Calculated properties

crystal & space group & measured & theory & remark & E$_f$ [eV per atom] \\
\hline
tetragonal NaHS & P4/nmm, tetragonal & NaHS (R-3m): formation enthalpy -237.23 kJ/mol (298 K) & r2SCAN+D3(BJ) & - & -0.84 \\
tetragonal Zr$_5$WZn$_2$ & I4/mmm, tetragonal & - & PBEsol & - & -0.08 \\
Ca6In2O & Fm-3m & - & r2SCAN & - & -1.00 \\
tetragonal Y$_2$BiS$_2$ & I4/mmm, tetragonal & - & rMS-RPBEl & - & -1.30 \\
hexagonal MoRuGe & P$\bar{6}$m2, hexagonal & - & r2SCAN & - & -0.14 \\
trigonal ScGeIO$_6$ & P312, trigonal & - & MACE-MPA-0 (machine-learned potential) & doubtful: the cell's symmetry or starting geometry may have kept it from a lower structure & -1.49 \\
orthorhombic Ni$_3$Cu & Pmmn, orthorhombic & - & PBEsol & - & 0.05 \\
Ag3I2ClBr6 & C2/m & - & PBEsol & - & -0.32 \\
cubic CoAl$_2$ & Fm$\bar{3}$m, cubic & - & r2SCAN & - & -0.22 \\
In2B4AsPSb4 & Cm & - & r2SCAN & - & 0.21 \\
monoclinic Rb$_2$SrSn$_2$Se$_4$ & C2/m, monoclinic & - & PBEsol & - & -1.06 \\
monoclinic Co$_3$CuAl$_4$ & P2/m, monoclinic & - & PBEsol & - & -0.42 \\